DFT results

Q: What does SevenNet-l3i5 (machine-learned potential) give for Cu2Sb-type MnAlGe in P4/nmm?
A: The ΔHf is -0.24 eV/atom.